Calculated properties

Compound	Method	Minimum interfacial distance [Å]	Interface dipole potential [eV]
YNi₂ (110)/ZnSnSb₂ (110) junction	r²SCAN+rVV10	2.37	-0.528